First-principles data

Within DFT-HSE06, a Hf atom (bonded to 5 O at 1.95 to 2.20 Å and 1 H at 2.02 Å; bonded to the added H; 0.8 Å into the amorphous HfO2 from the interface) at an O vacancy with added H (charge +1; 1.2 Å into the amorphous HfO2 from the interface) in a stack of amorphous HfO2 on an amorphous SiO2 substrate (remark: one small model of the interface) is found to have an intrinsic-atomic-orbital (IAO) charge of Hf (ground state) of 1.56 e.